formula	system	method	aluminum-hydrogen distance in the activated complex (bond being broken) [Å]	magnitude of the imaginary frequency at the transition state in the rigid-slab approximation [cm-1]	net Bader charge of the adsorbate at the transition state [e]	zero-point vibrational energy correction to the forward reaction barrier [eV]
adsorbed AlH3I → adsorbed AlH2I + adsorbed H on η2-CuAl(001) with Al/Cu termination, lattice axes labelled so that b < c < a	-	rev-vdW-DF2	2.65	316	-0.96	-0.07
AlH(CH3)2* → Al(CH3)2* + H* on Al-terminated Al3Ta(110) with 17.2 Al/nm² preadsorbed	A = 1.4 nm²	rev-vdW-DF2	2.58	130	-0.59	-0.05
reaction AlH(Cp)* → Al(Cp)* + H* on Al/Ru-terminated RuAl(110)	-	rev-vdW-DF2	2.51	261	0.16	-0.03
reaction AlH(Me-amd)* → Al(Me-amd)* + H* on Al/Cu-terminated θ-CuAl2(101)	Me-amd: N,N'-dimethylacetamidinate	rev-vdW-DF2	2.56	171	-0.55	-0.03